r²SCAN+rVV10 gives P42/mmc PtS(101) on Cmc21 Y3GaO6(110) a work of separation (WoS) of 1.04 J m-2, a minimum distance across the interface d$_{min}$ of 2.12 angstrom and an interfacial dipole of 1.74 eV.